At the PET-MAD-S 1.6 (machine-learned potential) level, a neutral P vacancy (5-fold site) in Sc3Rh7P4 (C2/m) (28-atom cell, from the pure elements) shows a formation energy E_f of 3.85 eV.
According to GGA-PBEsol, the Vac_Ta⁰ defect (next to 12 Fe, 3 Mg and 1 Ta) in trigonal Fe8Ta3Mg (P3m1, no. 156) (36-atom supercell, referenced to the pure elements) (remark: doubtful: the cells may be in different spin or electronic states, so their differences needn't come from the stated change) has a formation energy E_f of 3.63 eV.
According to HSE, the Vac_F⁰ defect (next to 1 Al) in artroeite (H2PbAlO2F3) (36-atom supercell, referenced to the pure elements) has a formation energy E_f of 5.98 eV.
According to HSE, the Vac_Hf⁰ defect (next to 6 C) in trigonal Zr3Hf3C4N2 (P-3m1, no. 164) (36-atom supercell, referenced to the pure elements) (remark: doubtful: it includes the strain energy of another functional's geometry) has a formation energy E_f of 8.68 eV.
At the r2SCAN+SOC level, the H_i⁰ defect in tetragonal Zn2Cu3Ta (P4/mmm, no. 123) (24-atom supercell, referenced to the pure elements) (remark: doubtful) shows a formation energy E_f of -0.11 eV.
According to GGA-PBEsol, a neutral O vacancy (site 1 of 2) in Zr4O (R-3) (30-atom cell, Zr-rich) has a formation energy E_f of -0.07 eV.
According to MACE-MPA-0+D3(BJ) (machine-learned potential), the S_Se⁰ defect (site 1 of 4) in trigonal TiHf2S2Se4 (P3m1, no. 156) (36-atom supercell, referenced to the pure elements) has a formation energy E_f of -0.34 eV.
At the MACE-MPA-0 (machine-learned potential) level, a neutral O vacancy (5-fold site) in LaCuO3 (Imma) (40-atom cell, from the pure elements) shows a formation energy E_f of 1.40 eV.